Calculated properties

formula; system; functional; remark; result
amorphous oxide of In and Ga in the atomic ratio 1:2; "O atom (bonded to 1 In and 2 Ga; 3.64 Å from the defect) at interstitial H (charge -1; as a hydroxyl; nearest metals Ga at 2.4 Å, Ga at 2.5 Å, Ga at 2.5 Å, In at 2.9 Å and Ga at 3.2 Å)"; r²SCAN; "such values missed their lab check; a learned potential made the glass; metals trap two of the electrons, and in HSE06 such forms are almost never as stable as charge +1"; "quadrupole coupling C_Q of ¹⁷O 5.56 MHz; field-gradient asymmetry η 0.54"
amorphous In-Ga-Zn oxide (In:Ga:Zn = 2:1:1); "O atom (bonded to 3 In and 1 Zn; to 2 In and 1 Zn without the defect; 2.90 Å from the defect) at interstitial H (charge -1; as H on metal; nearest metals In at 1.8 Å, In at 2.7 Å, Zn at 2.8 Å, Zn at 2.9 Å and Zn at 3.5 Å)"; HSE06 on r2SCAN geometries; "such values missed their lab check; a learned potential made the glass; usually not the lowest form at this charge"; quadrupole coupling C_Q of ¹⁷O 4.18 MHz
amorphous InGaZnO_x (In/Ga/Zn molar ratio 1/2/1); "O atom (bonded to 1 In and 2 Ga; 3.39 Å from the defect) at interstitial H (charge -1; as a hydroxyl; nearest metals Zn at 2.5 Å, Zn at 2.5 Å, Ga at 2.6 Å, Ga at 2.6 Å and Ga at 2.9 Å)"; r²SCAN; "such values missed their lab check; a learned potential made the glass; metals trap two of the electrons, and in HSE06 such forms are almost never as stable as charge +1; includes a lasting rearrangement of the glass"; "quadrupole coupling C_Q of ¹⁷O 4.85 MHz; field-gradient asymmetry η 0.88"
amorphous InGaZnO_x (In/Ga/Zn molar ratio 2/1/2); O atom (bonded to 2 In and 1 Zn at 1.97 to 2.09 Å), non-defective cell, melt-quench realization 6; r2SCAN with semicore states; "such values missed their lab check; a learned potential made the glass"; quadrupole coupling C_Q of ¹⁷O 4.29 MHz
amorphous oxide of In and Zn in the atomic ratio 1:5; "O atom (bonded to 3 Zn; to 4 Zn without the defect; 2.99 Å from the defect) at an O vacancy holding one H (charge -1; as H on metal; the missing O was bonded to 4 Zn; nearest metals Zn at 1.9 Å, Zn at 1.9 Å, Zn at 2.0 Å, Zn at 2.5 Å and In at 3.0 Å)"; HSE06 on r2SCAN geometries; "such values missed their lab check; a learned potential made the glass; it may ionize in a larger cell; metals trap two of the electrons, and in HSE06 such forms are almost never as stable as charge +1"; quadrupole coupling C_Q of ¹⁷O 2.03 MHz
amorphous InGaZnO_x (In/Ga/Zn molar ratio 5/1/3); "O atom (bonded to 3 In and 1 Ga; to 2 In and 1 Ga without the defect; 3.52 Å from the defect) at interstitial H (charge -1; as a hydroxyl; nearest metals Zn at 2.6 Å, Zn at 2.6 Å, In at 2.6 Å, In at 2.6 Å and Ga at 2.7 Å)"; LAK on r2SCAN geometries; "such values missed their lab check; a learned potential made the glass; metals trap two of the electrons, and in HSE06 such forms are almost never as stable as charge +1; includes a lasting rearrangement of the glass; the sign means little, as η is near 1"; quadrupole coupling C_Q of ¹⁷O -2.79 MHz
amorphous InGaZnO_x (In/Ga/Zn molar ratio 3/1/2); "O atom (neighbours Ga at 1.98 Å (which has 4 O), Zn at 2.11 Å (4 O), In at 2.12 Å (5 O), Ga at 2.22 Å (5 O); 2.39 Å from the defect) at an O vacancy (charge 0; the missing O was bonded to 3 In and 1 Ga; nearest metals In at 1.5 Å, Ga at 1.8 Å, In at 2.3 Å, In at 2.4 Å and Zn at 3.0 Å)"; HSE06 on r2SCAN geometries; "such values missed their lab check; a learned potential made the glass; it may ionize in a larger cell"; "quadrupole coupling C_Q of ¹⁷O 3.69 MHz; field-gradient asymmetry η 0.50"
amorphous oxide of In and Ga in the atomic ratio 1:5; O atom (bonded to 3 Ga at 1.82 to 2.02 Å), non-defective cell, melt-quench realization 7; r2SCAN with semicore states; "such values missed their lab check; a learned potential made the glass"; quadrupole coupling C_Q of ¹⁷O 4.80 MHz
amorphous InGaZnO_x (In/Ga/Zn molar ratio 4/1/1); O atom (bonded to 3 In at 2.05 to 2.14 Å), non-defective cell, melt-quench realization 7; r2SCAN with semicore states; "such values missed their lab check; a learned potential made the glass; the sign means little, as η is near 1"; quadrupole coupling C_Q of ¹⁷O 4.65 MHz
amorphous Ga-Zn oxide (Ga:Zn = 5:1); "O atom (bonded to 2 Ga and 1 Zn; to 3 Ga and 1 Zn without the defect; 3.62 Å from the defect) at an O vacancy (charge +2; the missing O was bonded to 3 Ga; nearest metals Ga at 2.2 Å, Ga at 2.5 Å, Ga at 2.6 Å, Ga at 3.1 Å and Zn at 3.1 Å)"; LAK on r2SCAN geometries; "such values missed their lab check; a learned potential made the glass"; quadrupole coupling C_Q of ¹⁷O 3.00 MHz
amorphous InGaZnO_x (In/Ga/Zn molar ratio 3/1/1); "O atom (bonded to 3 In and 1 Zn; 3.68 Å from the defect) at an O vacancy with one H 3.9 Å away (charge +1; as H on metal; the missing O was bonded to 1 In and 3 Zn; the metals nearest to the vacant site are Zn at 2.0 Å, Zn at 2.1 Å, Zn at 2.4 Å, In at 2.5 Å and In at 3.0 Å)"; LAK on r2SCAN geometries; "such values missed their lab check; a learned potential made the glass"; quadrupole coupling C_Q of ¹⁷O 1.73 MHz
amorphous In-Zn oxide (In:Zn = 1:3); "O atom (bonded to 4 Zn; 3.08 Å from the defect) at interstitial H (charge -1; as a hydroxyl; nearest metals Zn at 2.3 Å, Zn at 2.5 Å, Zn at 2.7 Å, In at 2.7 Å and In at 2.7 Å)"; HSE06 on r2SCAN geometries; "such values missed their lab check; a learned potential made the glass; it may ionize in a larger cell; metals trap two of the electrons, and in HSE06 such forms are almost never as stable as charge +1"; quadrupole coupling C_Q of ¹⁷O -2.09 MHz
amorphous In-Zn oxide (In:Zn = 1:1); "O atom (bonded to 2 In and 2 Zn; 2.83 Å from the defect) at an O vacancy with one H 4.2 Å away (charge +1; as H on metal; the missing O was bonded to 3 In and 1 Zn; the metals nearest to the vacant site are In at 2.0 Å, In at 2.3 Å, In at 2.5 Å, Zn at 2.6 Å and Zn at 2.6 Å)"; LAK on r2SCAN geometries; "such values missed their lab check; a learned potential made the glass"; quadrupole coupling C_Q of ¹⁷O -2.19 MHz
amorphous InGaZnO_x (In/Ga/Zn molar ratio 3/2/1); "O atom (bonded to 2 In and 1 Ga; 2.57 Å from the defect) at an O vacancy with one H 2.4 Å away (charge -1; as H on metal; the missing O was bonded to 1 In, 1 Ga and 2 Zn; the metals nearest to the vacant site are In at 1.7 Å, In at 1.9 Å, Ga at 2.5 Å, In at 2.5 Å and In at 3.4 Å)"; HSE06 on r2SCAN geometries; "such values missed their lab check; a learned potential made the glass; it may ionize in a larger cell; metals trap two of the electrons, and in HSE06 such forms are almost never as stable as charge +1"; quadrupole coupling C_Q of ¹⁷O 5.51 MHz
amorphous InGaZnO_x (In/Ga/Zn molar ratio 10/1/1); "O atom (bonded to 2 In and 1 Ga; 3.54 Å from the defect) at interstitial H (charge -1; as a hydroxyl; nearest metals In at 2.6 Å, In at 2.6 Å, In at 2.7 Å, In at 2.8 Å and In at 3.1 Å)"; r²SCAN; "such values missed their lab check; a learned potential made the glass; it may ionize in a larger cell; metals trap two of the electrons, and in HSE06 such forms are almost never as stable as charge +1"; "quadrupole coupling C_Q of ¹⁷O 3.43 MHz; field-gradient asymmetry η 0.88"
amorphous oxide of In and Zn in the atomic ratio 2:1; "O atom (bonded to 3 In and 1 Zn; 2.72 Å from the defect) at an O vacancy holding one H (charge +1; as H on metal; the missing O was bonded to 2 In and 2 Zn; nearest metals Zn at 1.8 Å, Zn at 2.0 Å, In at 2.1 Å, In at 3.0 Å and In at 3.7 Å)"; LAK on r2SCAN geometries; "such values missed their lab check; a learned potential made the glass; includes a lasting rearrangement of the glass"; quadrupole coupling C_Q of ¹⁷O 2.75 MHz
amorphous oxide of In and Ga in the atomic ratio 2:1; O atom (bonded to 2 In and 1 Ga at 1.84 to 2.57 Å), non-defective cell, melt-quench realization 8; LAK on r2SCAN geometries; "such values missed their lab check; a learned potential made the glass"; quadrupole coupling C_Q of ¹⁷O 4.16 MHz
amorphous oxide of In and Ga in the atomic ratio 1:1; "O atom (of a hydroxyl; neighbours Ga at 1.92 Å (which has 4 O), In at 2.15 Å (4 O); H at 0.987 Å; 0.99 Å from the defect) at an O vacancy holding two H (charge +2; as one H on metal and a hydroxyl; the missing O was bonded to 3 In and 1 Ga; nearest metals In at 2.0 Å, In at 2.2 Å, Ga at 2.4 Å, In at 2.8 Å and In at 3.8 Å)"; r²SCAN; "such values missed their lab check; a learned potential made the glass"; "quadrupole coupling C_Q of ¹⁷O 7.36 MHz; field-gradient asymmetry η 0.31"
amorphous InGaZnO_x (In/Ga/Zn molar ratio 5/1/6); "O atom (bonded to 4 Zn; 3.15 Å from the defect) at an O vacancy with one H 2.7 Å away (charge -1; as H on metal; the missing O was bonded to 1 In, 1 Ga and 1 Zn; the metals nearest to the vacant site are Ga at 1.6 Å, Zn at 1.7 Å, In at 2.3 Å, Zn at 3.2 Å and Zn at 3.7 Å)"; LAK on r2SCAN geometries; "such values missed their lab check; a learned potential made the glass; it may ionize in a larger cell; metals trap two of the electrons, and in HSE06 such forms are almost never as stable as charge +1"; quadrupole coupling C_Q of ¹⁷O -2.61 MHz
amorphous oxide of Ga and Zn in the atomic ratio 1:1; "O atom (bonded to 1 Ga and 3 Zn; 3.13 Å from the defect) at an O vacancy (charge 0; the missing O was bonded to 1 Ga and 3 Zn; nearest metals Zn at 1.5 Å, Zn at 1.6 Å, Zn at 1.9 Å, Ga at 1.9 Å and Zn at 3.7 Å)"; HSE06 on r2SCAN geometries; "such values missed their lab check; a learned potential made the glass"; quadrupole coupling C_Q of ¹⁷O 1.46 MHz
amorphous form of Ga2O3; "O atom (bonded to 3 Ga; 3.75 Å from the defect) at an O vacancy holding two H (charge +2; as one H on metal and a hydroxyl; the missing O was bonded to 3 Ga; nearest metals Ga at 1.7 Å, Ga at 2.1 Å, Ga at 2.9 Å, Ga at 3.3 Å and Ga at 3.4 Å)"; HSE06 on r2SCAN geometries; "such values missed their lab check; a learned potential made the glass"; quadrupole coupling C_Q of ¹⁷O 6.28 MHz
amorphous InGaZnO_x (In/Ga/Zn molar ratio 1/1/4); "O atom (bonded to 1 In, 1 Ga and 2 Zn; 3.25 Å from the defect) at an O vacancy (charge +2; the missing O was bonded to 1 In, 1 Ga and 2 Zn; nearest metals Zn at 2.1 Å, Zn at 2.3 Å, Ga at 2.3 Å, In at 2.6 Å and Ga at 2.9 Å)"; r²SCAN; "such values missed their lab check; a learned potential made the glass"; "quadrupole coupling C_Q of ¹⁷O 0.50 MHz; field-gradient asymmetry η 0.23"
amorphous In-Zn oxide (In:Zn = 1:2); "O atom (bonded to 2 In and 2 Zn; 2.72 Å from the defect) at an O vacancy with one H 3.9 Å away (charge -1; as H on metal; the missing O was bonded to 1 In and 3 Zn; the metals nearest to the vacant site are In at 1.7 Å, Zn at 1.8 Å, In at 2.4 Å, In at 2.5 Å and Zn at 3.2 Å)"; LAK on r2SCAN geometries; "such values missed their lab check; a learned potential made the glass; it may ionize in a larger cell; metals trap two of the electrons, and in HSE06 such forms are almost never as stable as charge +1; includes a lasting rearrangement of the glass"; quadrupole coupling C_Q of ¹⁷O 2.22 MHz
amorphous InGaZnO_x (In/Ga/Zn molar ratio 1/3/6); "O atom (bonded to 3 Zn; 3.86 Å from the defect) at interstitial H (charge +1; as a hydroxyl; nearest metals Zn at 2.5 Å, Zn at 2.5 Å, Zn at 2.6 Å, Ga at 3.1 Å and In at 3.6 Å)"; LAK on r2SCAN geometries; "such values missed their lab check; a learned potential made the glass; includes a lasting rearrangement of the glass"; quadrupole coupling C_Q of ¹⁷O 3.88 MHz
amorphous InGaZnO_x (In/Ga/Zn molar ratio 2/3/1); "O atom (bonded to 3 In and 1 Zn; 3.75 Å from the defect) at an O vacancy with one H 6.0 Å away (charge -1; as H on metal; the missing O was bonded to 1 In and 2 Ga; the metals nearest to the vacant site are In at 2.0 Å, Zn at 2.3 Å, Ga at 2.5 Å, Ga at 3.0 Å and In at 3.1 Å)"; r²SCAN; "such values missed their lab check; a learned potential made the glass; it may ionize in a larger cell; metals trap two of the electrons, and in HSE06 such forms are almost never as stable as charge +1"; "quadrupole coupling C_Q of ¹⁷O -2.63 MHz; field-gradient asymmetry η 0.56"
amorphous form of In2O3; "O atom (bonded to 3 In; 1.52 Å from the defect) at interstitial H (charge +1; as a hydroxyl; nearest metals In at 2.6 Å, In at 2.7 Å, In at 2.7 Å, In at 2.9 Å and In at 2.9 Å)"; LAK on r2SCAN geometries; "such values missed their lab check; a learned potential made the glass"; quadrupole coupling C_Q of ¹⁷O 2.98 MHz
amorphous InGaZnO_x (In/Ga/Zn molar ratio 1/4/1); "O atom (bonded to 3 Ga; 3.95 Å from the defect) at an O vacancy (charge +2; the missing O was bonded to 2 Ga and 1 Zn; nearest metals Ga at 1.6 Å, Ga at 2.4 Å, Zn at 2.7 Å, Ga at 3.0 Å and Ga at 3.5 Å)"; LAK on r2SCAN geometries; "such values missed their lab check; a learned potential made the glass; includes a lasting rearrangement of the glass"; quadrupole coupling C_Q of ¹⁷O 5.51 MHz
amorphous oxide of In and Ga in the atomic ratio 3:1; "O atom (bonded to 3 In; 3.73 Å from the defect) at interstitial H (charge -1; as H on metal; nearest metals In at 1.8 Å, In at 1.9 Å, Ga at 2.8 Å, In at 3.1 Å and In at 3.4 Å)"; HSE06 on r2SCAN geometries; "such values missed their lab check; a learned potential made the glass; usually not the lowest form at this charge"; quadrupole coupling C_Q of ¹⁷O 5.52 MHz
amorphous InGaZnO_x (In/Ga/Zn molar ratio 1/1/2); "O atom (bonded to 1 In, 1 Ga and 1 Zn; 3.62 Å from the defect) at an O vacancy holding one H (charge -1; as H on metal; the missing O was bonded to 1 In, 1 Ga and 2 Zn; nearest metals In at 1.7 Å, Zn at 2.1 Å, Zn at 2.2 Å, Ga at 2.6 Å and Ga at 3.5 Å)"; r²SCAN; "such values missed their lab check; a learned potential made the glass; metals trap two of the electrons, and in HSE06 such forms are almost never as stable as charge +1"; "quadrupole coupling C_Q of ¹⁷O 3.72 MHz; field-gradient asymmetry η 0.58"
amorphous oxide of In and Zn in the atomic ratio 5:1; O atom (bonded to 4 In at 2.10 to 2.28 Å), non-defective cell, melt-quench realization 6; LAK on r2SCAN geometries; "such values missed their lab check; a learned potential made the glass"; quadrupole coupling C_Q of ¹⁷O 3.65 MHz